First-principles data

- Br atom loss from gaseous CHClBrI to form CHClI: ωB97M-V//ωB97X-D3(BJ) (remark: not checked against measurements) bond dissociation energy at 0 K 2.45 eV
- loss of one I atom from adsorbed Al(CH3O)I2 to the surface, forming Al(CH3O)I* and I*, on Al-terminated Al3Ta(110): RPBE//rev-vdW-DF2 activation barrier from the adsorbed reactant 0.36 eV, energy of the transition state relative to the gas-phase reactant -1.58 eV
- reaction Si3H8* → SiH3SiH2* + SiH3* on Si-terminated C54-TiSi2(111) precovered with 10.3 Cl per nm², 1.36 nm² surface supercell: optB88-vdW//rev-vdW-DF2 (remark: the same calculation in rev-vdW-DF2 missed its lab check on clean surfaces' barriers; the layer has a lower arrangement that the search missed; the saddle has no imaginary mode on a rigid slab; the surface itself rearranges; counts from the reactant's rearranged layer; the top may be too high, as its layer is in a higher form than the reactant's; may include a further rebuilding of the surface) energy of the transition state relative to the gas-phase reactant 1.86 eV
- dissociative electron attachment to gas-phase IrOCl2 yielding IrCl2⁻ + O: r2SCAN-D4//ωB97X-D3(BJ) (remark: not checked against measurements) thermochemical threshold energy at 0 K 1.77 eV